{"compound": "theta-alumina(100) surface", "space_group": "C2/m", "system": "5.8 Å thick film", "method": "PBE", "E_vac − E_VBM [eV]": 6.97}
{"compound": "cubic perovskite strontium ferrate(IV)", "system": "La_Sr defect, La doping level: 14.3%", "method": "PBEsol", "electronic density of states near the Fermi level (within about 0.4 eV) [states/eV per atom]": 0.255, "spin polarisation in the vicinity of the Fermi level [%]": -30.20, "net magnetic moment of the simulation cell (spin only) [μ_B]": 24.47, "largest local magnetic moment (spin contribution) [μ_B]": 2.927}
{"compound": "WO3", "space_group": "P4/nmm", "system": "neutral O vacancy (next to 2 W), 32-atom cell", "experimental value": "WO3 (P21/c): band gap = 2.8 eV (n-type)", "method": "PBEsol", "calculated largest Eg near the Fermi energy [eV]": 0.860, "calculated HOMO-LUMO gap [eV]": 0.000}
{"compound": "Mo2SSe3", "space_group": "P3m1", "system": "neutral Mo vacancy (next to 3 S and 3 Se), 24-atom cell", "method": "PBE+D3(BJ)", "mean radial displacement of the defect's first coordination shell (positive outward) [Å]": -0.031, "largest displacement of a host atom [Å]": 0.111}
{"compound": "hexagonal Ni3Sn(0001) surface", "system": "8.4 Å thick film", "method": "PET-OMat-S (machine-learned potential)", "surface energy γ [J m⁻²]": 1.40}
{"compound": "PbSiC2(11-20) surface", "space_group": "R3m", "system": "8.5 Å thick film", "method": "PBE", "⟨dNN⟩ [Å]": 1.958, "slab thickness between the outermost nuclei [Å]": 8.143, "separation of the closest pair of atoms [Å]": 1.790}
{"compound": "nickel cobalt sulfide (NiCo2S4)", "space_group": "I4_1/amd", "system": "Sb_Ni defect, 1/4 substitution", "method": "revPBE", "electronic density of states near the Fermi level (within about 0.4 eV) [states/eV per atom]": 0.475}
{"compound": "Pt4RuIrNi2Si8", "space_group": "Cm", "method": "LDA", "remark": "doubtful: it includes the strain energy of another functional's geometry", "ΔHf [eV atom⁻¹]": -0.71}